First-principles data

| Crystal | Space group | System | Functional | Remark | Maximum zone-center phonon frequency (no LO-TO splitting) [cm⁻¹] |
|---|---|---|---|---|---|
| Mg3MoP4 | #31 | +1% uniaxial strain along [100], other dimensions held | HSE06 hybrid DFT | without LO-TO splitting | 433 |